1. Mg2Pd5Cu (space group Pbam): r2SCAN mean Bader charge on magnesium atoms 1.61 e, mean Bader charge on palladium atoms -0.67 e, mean Bader charge on copper atoms 0.12 e
2. Ba<sub>2</sub>CaPt<sub>4</sub>In<sub>3</sub> (space group P-4m2, #115): r2SCAN mean Bader charge on barium atoms 1.31 e, mean Bader charge on calcium atoms 1.33 e, mean Bader charge on platinum atoms -1.30 e, mean Bader charge on indium atoms 0.42 e
3. Ca<sub>2</sub>CoC<sub>4</sub> (space group Ibam, #72): r2SCAN mean Bader charge on calcium atoms 1.49 e, mean Bader charge on cobalt atoms 0.48 e, mean Bader charge on carbon atoms -0.87 e
4. Co<sub>7</sub>Pd (space group P-6m2, #187): r2SCAN mean Bader charge on cobalt atoms 0.08 e, mean Bader charge on palladium atoms -0.59 e
5. CaLa<sub>2</sub>NbO<sub>6</sub> (space group R-3, #148): r2SCAN mean Bader charge on calcium atoms 1.55 e, mean Bader charge on lanthanum atoms 2.09 e, mean Bader charge on niobium atoms 2.51 e, mean Bader charge on oxygen atoms -1.37 e
6. Ba<sub>3</sub>(BO<sub>3</sub>)Br<sub>3</sub> (space group P-1, #2): r²SCAN+rVV10 mean Bader charge on barium atoms 1.59 e, mean Bader charge on boron atoms 2.38 e, mean Bader charge on oxygen atoms -1.59 e, mean Bader charge on bromine atoms -0.80 e
7. WRh<sub>3</sub>Ga<sub>2</sub> (space group P4/mmm, #123): r2SCAN mean Bader charge on tungsten atoms 0.80 e, mean Bader charge on rhodium atoms -0.69 e, mean Bader charge on gallium atoms 0.63 e
8. ZnAu2I4 (space group I-42m): r²SCAN+rVV10 mean Bader charge on zinc atoms 0.80 e, mean Bader charge on gold atoms 0.01 e, mean Bader charge on iodine atoms -0.21 e
9. Cs<sub>2</sub>Ag<sub>2</sub>ZrSe<sub>4</sub> (space group C222, #21): r²SCAN+rVV10 mean Bader charge on cesium atoms 0.80 e, mean Bader charge on silver atoms 0.19 e, mean Bader charge on zirconium atoms 1.86 e, mean Bader charge on selenium atoms -0.96 e
10. RbNbO(AsO<sub>4</sub>)Cl (space group P4/nmm, #129): r2SCAN mean Bader charge on rubidium atoms 0.90 e, mean Bader charge on niobium atoms 2.82 e, mean Bader charge on arsenic atoms 2.89 e, mean Bader charge on oxygen atoms -1.17 e, mean Bader charge on chlorine atoms -0.78 e
11. NiRhCuIn (space group F-43m, #216): r2SCAN mean Bader charge on nickel atoms -0.10 e, mean Bader charge on rhodium atoms -0.60 e, mean Bader charge on copper atoms 0.09 e, mean Bader charge on indium atoms 0.61 e
12. RaPb<sub>2</sub>O<sub>2</sub>Te (space group P2<sub>1</sub>/m, #11): r²SCAN+rVV10 mean Bader charge on radium atoms 1.56 e, mean Bader charge on lead atoms 1.01 e, mean Bader charge on oxygen atoms -1.29 e, mean Bader charge on tellurium atoms -1.00 e